First-principles data

Within LAK, single missing O atom in a stack of monoclinic HfO2(010) between two TiN(001) electrodes with 7.5 further O atoms per nm² (in monoclinic HfO2, 4.4 Å from the outermost electrode layer at interface 2, site with 3 Hf nearest neighbours, areal density 9.4×10¹³ cm⁻²) (remark: one site in one model) is found to have a Bader electrons gained by the electrode from the defect of 0.74.

interstitial O in a TaN(001)/m-HfO2(001)/TaN(001) stack (distance to the outermost electrode plane 2.0 Å, interface 2, sheet density 7.5×10¹³ cm⁻²) was studied in PBEsol (remark: one site in one model), where its Bader electrons gained by the electrode from the defect equals -0.57 and its Bader effective charge of the O atom (negative = electrons gained) equals -1.28 e.

the oxygen vacancy in an orthorhombic Hf0.5Zr0.5O2 capacitor with TiN(111) electrodes and 5.6 additional oxygen atoms per nm² (at interface 2, 1.3 Å away from the last atomic plane of the electrode, bonded to 3×Ti and 1×Zr, 6.3×10¹³ cm⁻²) was studied in r2SCAN (remark: one site in one model), where its Bader electrons gained by the electrode from the defect equals 0.81 and its smallest Ti-Ti separation across the vacancy equals 3.03 angstrom.

an oxygen vacancy in an O-rich W(110)/m-HfO2(010)/W(110) stack (5.6 additional O per nm²) (at interface 2, 1.9 Å away from the last atomic plane of the electrode, bonded to 2×Hf and 1×W, 9.4×10¹³ cm⁻²) was studied in HSE06 (remark: one site in one model), where its Bader electrons gained by the electrode from the defect equals 0.85.

O vacancy in amorphous SiO2 stack with TaN(001) electrodes and 4.0 extra O per nm² (at interface 1, 2.2 Å away from the last atomic plane of the electrode, bonded to 1×Si and 1×Ta, 8.0×10¹³ cm⁻²) was studied in LAK (remark: one site in one model), where its Bader electrons gained by the electrode from the defect equals 0.26.